Bi₁₂PtCl₁₂ [P1]
functional: r2SCAN+rVV10
average volume of bismuth atoms by Bader partitioning: 30.4 Å^3
average volume of platinum atoms by Bader partitioning: 24.8 Å^3
average volume of chlorine atoms by Bader partitioning: 30.4 Å^3

HoCo2B2 [I4/mmm]
functional: r²SCAN
average volume of holmium atoms by Bader partitioning: 14.3 Å^3
average volume of cobalt atoms by Bader partitioning: 11.1 Å^3
average volume of boron atoms by Bader partitioning: 10.5 Å^3

SnAs2Se4 [R-3m]
functional: r2SCAN+rVV10
average volume of tin atoms by Bader partitioning: 21.6 Å^3
average volume of arsenic atoms by Bader partitioning: 18.3 Å^3
average volume of selenium atoms by Bader partitioning: 27.4 Å^3

BaMgIrIn₂ [P4/mmm]
functional: r²SCAN
average volume of barium atoms by Bader partitioning: 31.0 Å^3
average volume of magnesium atoms by Bader partitioning: 10.1 Å^3
average volume of iridium atoms by Bader partitioning: 37.8 Å^3
average volume of indium atoms by Bader partitioning: 29.3 Å^3

Ni₈GeSi₂ [Immm]
functional: r²SCAN
average volume of nickel atoms by Bader partitioning: 11.0 Å^3
average volume of germanium atoms by Bader partitioning: 12.4 Å^3
average volume of silicon atoms by Bader partitioning: 10.5 Å^3

LiCoCl3 [P21/m]
functional: r2SCAN+U+rVV10
average volume of lithium atoms by Bader partitioning: 3.8 Å^3
average volume of cobalt atoms by Bader partitioning: 12.7 Å^3
average volume of chlorine atoms by Bader partitioning: 31.5 Å^3

Y₂CSe [R3m]
functional: r²SCAN
average volume of yttrium atoms by Bader partitioning: 14.9 Å^3
average volume of carbon atoms by Bader partitioning: 21.2 Å^3
average volume of selenium atoms by Bader partitioning: 30.1 Å^3

Rb₃InP₂ [P1̄]
functional: r2SCAN+rVV10
average volume of rubidium atoms by Bader partitioning: 31.0 Å^3
average volume of indium atoms by Bader partitioning: 25.0 Å^3
average volume of phosphorus atoms by Bader partitioning: 43.5 Å^3

Ba3Yb2O5Te [P4/mmm]
functional: r²SCAN
average volume of barium atoms by Bader partitioning: 25.1 Å^3
average volume of ytterbium atoms by Bader partitioning: 13.0 Å^3
average volume of oxygen atoms by Bader partitioning: 15.5 Å^3
average volume of tellurium atoms by Bader partitioning: 46.9 Å^3

KSCN [Pbcm]
functional: r²SCAN
average volume of potassium atoms by Bader partitioning: 21.0 Å^3
average volume of carbon atoms by Bader partitioning: 11.1 Å^3
average volume of nitrogen atoms by Bader partitioning: 21.4 Å^3
average volume of sulfur atoms by Bader partitioning: 30.3 Å^3

MnCr₂Se₄ [Fd3̄m]
functional: r²SCAN
average volume of manganese atoms by Bader partitioning: 15.4 Å^3
average volume of chromium atoms by Bader partitioning: 10.9 Å^3
average volume of selenium atoms by Bader partitioning: 28.6 Å^3

YNi₃ZnAl [P2/m]
functional: r²SCAN
average volume of yttrium atoms by Bader partitioning: 14.9 Å^3
average volume of nickel atoms by Bader partitioning: 16.1 Å^3
average volume of zinc atoms by Bader partitioning: 15.7 Å^3
average volume of aluminum atoms by Bader partitioning: 8.3 Å^3

AgPb₂Br₅ [C2/c]
functional: r2SCAN+rVV10
average volume of silver atoms by Bader partitioning: 19.5 Å^3
average volume of lead atoms by Bader partitioning: 24.3 Å^3
average volume of bromine atoms by Bader partitioning: 32.6 Å^3

Sr₂PdCu₂ [C2/m]
functional: r²SCAN
average volume of strontium atoms by Bader partitioning: 21.1 Å^3
average volume of palladium atoms by Bader partitioning: 29.4 Å^3
average volume of copper atoms by Bader partitioning: 26.1 Å^3

AgBi₂SnSe₄ [P2/m]
functional: r2SCAN+rVV10
average volume of silver atoms by Bader partitioning: 20.8 Å^3
average volume of bismuth atoms by Bader partitioning: 25.0 Å^3
average volume of tin atoms by Bader partitioning: 23.1 Å^3
average volume of selenium atoms by Bader partitioning: 28.2 Å^3

EuFe₂Cl₈ [P2/c]
functional: r2SCAN+U+rVV10
average volume of europium atoms by Bader partitioning: 18.7 Å^3
average volume of iron atoms by Bader partitioning: 11.1 Å^3
average volume of chlorine atoms by Bader partitioning: 31.0 Å^3

V₂NiSi [P4/mmm]
functional: r²SCAN
average volume of vanadium atoms by Bader partitioning: 10.3 Å^3
average volume of nickel atoms by Bader partitioning: 13.2 Å^3
average volume of silicon atoms by Bader partitioning: 14.9 Å^3

Ba₂ZnAl₇ [P4̄m2]
functional: r²SCAN
average volume of barium atoms by Bader partitioning: 26.6 Å^3
average volume of zinc atoms by Bader partitioning: 22.8 Å^3
average volume of aluminum atoms by Bader partitioning: 22.5 Å^3

Sc4SnSe3 [I4/mmm]
functional: r²SCAN
average volume of scandium atoms by Bader partitioning: 11.9 Å^3
average volume of tin atoms by Bader partitioning: 35.6 Å^3
average volume of selenium atoms by Bader partitioning: 30.3 Å^3

GaSb [R3̄m]
functional: r2SCAN+rVV10
average volume of gallium atoms by Bader partitioning: 21.5 Å^3
average volume of antimony atoms by Bader partitioning: 35.8 Å^3

TiCo₄Zn₃ [I4/mmm]
functional: r²SCAN
average volume of titanium atoms by Bader partitioning: 9.4 Å^3
average volume of cobalt atoms by Bader partitioning: 13.0 Å^3
average volume of zinc atoms by Bader partitioning: 11.8 Å^3

4H-NbSe₂ [P6̄m2]
functional: r2SCAN+rVV10
average volume of niobium atoms by Bader partitioning: 13.7 Å^3
average volume of selenium atoms by Bader partitioning: 26.5 Å^3

Cs₃Th₂PuSe₆ [C2/m]
functional: r2SCAN+rVV10
average volume of cesium atoms by Bader partitioning: 37.7 Å^3
average volume of thorium atoms by Bader partitioning: 23.4 Å^3
average volume of plutonium atoms by Bader partitioning: 23.6 Å^3
average volume of selenium atoms by Bader partitioning: 36.9 Å^3

Sc₃ZrAu₄ [R3̄m]
functional: r²SCAN
average volume of scandium atoms by Bader partitioning: 11.0 Å^3
average volume of zirconium atoms by Bader partitioning: 14.7 Å^3
average volume of gold atoms by Bader partitioning: 27.2 Å^3